Si2SBr2 (space group Cmcm) was studied in r2SCAN+rVV10, where its net magnetization equals 0.00 μB/atom.

CaTl4O2 (space group P-3m1) was studied in r2SCAN, where its V/N equals 22.9 Å3/atom.

Within an independent-particle absorption spectrum (PBE, shifted to HSE06's gap), LaNbN2S (space group P4mm) (gap: HSE06, wavelength: 589, thickness: 500) (remark: on HSE06's gap) is found to have an α(589 nm) of 7.65 per μm and a maximum theoretical power conversion efficiency (PCE) of a solar absorber layer 500 nm thick of 23.3 %.

TaNI (space group Pmmn) was studied in r2SCAN+rVV10, where its width of the transparency window above the lowest plasmon equals 0.31 eV, its photon-energy span of the hyperbolic band equals 2.06 eV, its chroma C* equals 23, its L* equals 70, its a* (CIE 1976 L*a*b*) equals 3 and its b* value equals 23.

Within r2SCAN, TbPd2Ge2 (space group I4/mmm) is found to have a crystal density of 9.44 g/cm3, an E_compound − E_competing phases of -27 meV per atom and a D(EF) of 0.47 per eV per atom.

Within r2SCAN+rVV10, K3Nb2AsSe11 (space group Cc) is found to have a crystal density of 4.41 g/cm3, an E_compound − E_competing phases of -8 meV per atom and a cohesive energy of 3.74 eV/atom.

Within PBEsol, PtIrO4 (space group Cmmm) is found to have a net magnetization of 0.00 μB/atom.

silver lanthanum molybdate (LaAgMo2O8) (space group I-4) was studied in B3LYP, where its calculated Eg^dir equals 4.65 eV and its crystal density equals 5.34 g/cm3.

Within HSE06, Tl2NiSiS4 (space group I4/mcm) is found to have a calculated Eg^dir of 1.18 eV.

PdAsS (space group Pmn21) was studied in isotropic Eliashberg theory in PBEsol, where its superconducting Tc within the isotropic approximation to Eliashberg theory equals 1.8 K.

indium(I) bromide (InBr) (space group Fm-3m) was studied in optB86b-vdW, where its E_f equals -0.65 eV/atom. Experiment gives InBr (Cmcm) a formation enthalpy of -175.3 kJ/mol (298 K).

Within r2SCAN, of the electrons alone, at long wavelengths, KNi2Se3 (space group R-3m) is found to have a real part of the refractive index of 3.595 and a birefringence of 1.820.

tritin tetroxide (Sn3O4) (space group P2_1/c) was studied in HSE06, where its E_f equals -1.43 eV/atom.

Y3H4Cl2 (space group P-3m1) was studied in PBE, where its crystal density equals 3.58 g/cm3, its E_compound − E_competing phases equals -2 meV per atom, its cohesive energy equals 3.94 eV/atom and its D(EF) equals 0.17 per eV per atom.

Within r2SCAN+rVV10, KCuTe2 (space group P4/mbm) is found to have a net magnetization of 0.00 μB/atom.

LiIrB (space group Fddd) was studied in r2SCAN, where its α_sol (flat surface) equals 54 %, its localized surface plasmon resonance quality factor −ε1/ε2 at 633 nm equals 0.00, its R(633 nm) equals 46 %, its visible light transmission (VLT) at 10 nm film thickness equals 28 %, its variation of reflectance R with polarisation at 633 nm equals 21 points and its middle principal plasma frequency normalised by the highest equals 0.64.

Within r2SCAN+rVV10, FeOCl-type zirconium nitride bromide is found to have an electron density-of-states effective mass of 1.42 mₑ, a m*e along the lightest axis of 0.34 mₑ, a vertical energy gap from the conduction band edge to the next band up of 1.42 eV, a hole density-of-states effective mass of 1.30 mₑ, a lowest hole effective mass in any crystal direction of 0.41 mₑ and a highest hole effective mass in any crystal direction of 11.03 mₑ.

SrZn2O3 (space group Cmc2_1) was studied in r2SCAN, where its V/N equals 14.2 Å3/atom.

Within r2SCAN+rVV10, KNaTe (space group Pnma) is found to have a calculated Eg^dir of 2.66 eV.

Within r2SCAN, LiPt2Ga4 (space group R-3m) is found to have a photon-energy span of the hyperbolic band of 0.00 eV, a chroma C* of 21, a L* of 80, an a* (CIE 1976 L*a*b*) of 8, a b* value of 19 and a smallest principal value of ħω_p of 7.71 eV.

SrAlSiH (space group P3m1) was studied in r2SCAN's bands fitted to HSE06's (with spin-orbit coupling), where its bandgap of the input band structure (HSE06 with SOC) equals 1.12 eV.

Within r2SCAN, platinum dioxide (PtO2) (space group C2/m) (temperature: 300, grain: 20) is found to have a r2SCAN-BTE orientationally averaged lattice thermal conductivity at 300 K in the isotopically pure limit of 113.97 W/(m·K), a Γ_4ph/Γ_total of heat-carrying phonons at 300 K (r2SCAN, BTE) of 4 % and a r2SCAN BTE mean free path Λ50 at 50% thermal conductivity accumulation at 300 K of 213.2 nm.

Bi2Te (space group P-3m1) was studied in LDA, where its net magnetization equals 0.00 μB/atom.

BaCdCl4 (space group I4_1/a) was studied in r2SCAN+D3, where its crystal density equals 3.68 g/cm3 and its E_compound − E_competing phases equals 27 meV per atom.